Computed values

formula, space group, system, method, VBM depth below vacuum [eV]
cubic HoOH, F4̄3m, "(110) facet, 9.2 Å thin film", HSE06, 5.22
rhombohedral Hf₂PtNiSi₂, R3m, "(112̄0) facet, 4.2 Å thin film", r2SCAN, 3.95
rhombohedral MgCoO₃, R3̄, "(101̄1) facet, 8.1 Å thin film", r2SCAN, 5.01
ZrBrCl, P21/m, "sheet, 2 layers", HSE03, 4.70